Computed values

GaCrVO4F [C2/m] was studied in r2SCAN+U, where its E_form equals -2.48 eV/atom.

intermetallic Cu3Ga5Al3 [I4mm] was studied in r²SCAN, where its E_form equals -0.04 eV/atom.

Within r²SCAN, YTc2 [Fd-3m] (no spin) is found to have an E_form of -0.14 eV/atom.

Within r2SCAN+U, Mg4NiO5 [C2/m] is found to have an E_form of -2.69 eV/atom.

SbI2 [Fd-3m] was studied in r2SCAN+rVV10, where its E_form equals 0.06 eV/atom.

Within HSE, SrMg3Al2Si2O10F2 [C2] is found to have an E_form of -3.19 eV/atom.

Si19C4 [I-43m] was studied in r²SCAN, where its E_form equals 0.23 eV/atom.

Li3PbBi3ZnCl16 [P2] was studied in r2SCAN+rVV10, where its E_form equals -1.48 eV/atom.

Sc2HOS [P3m1] was studied in r²SCAN, where its E_form equals -2.26 eV/atom.

Mo2Si2O7 [C2/m] was studied in r2SCAN+U, where its E_form equals -2.55 eV/atom.

Ba3Dy2Zn2As2O5 [P42/mnm] was studied in r2SCAN+rVV10, where its E_form equals -2.55 eV/atom.

Within r²SCAN, Mg3PN [R-3c] is found to have an E_form of -0.89 eV/atom.

Zn2GaAl2 [I4/mmm] was studied in vdW-DF-cx, where its E_form equals 0.03 eV/atom.

Sr4CdSi7 [Fmm2] was studied in r²SCAN, where its E_form equals -0.40 eV/atom.

Bi2SF4 [R-3m] was studied in HSE06+D3, where its E_form equals -1.91 eV/atom.

Within r²SCAN, Ca6Pd3PtO12 (calcium palladium platinum oxide) [P-1] is found to have an E_form of -2.06 eV/atom.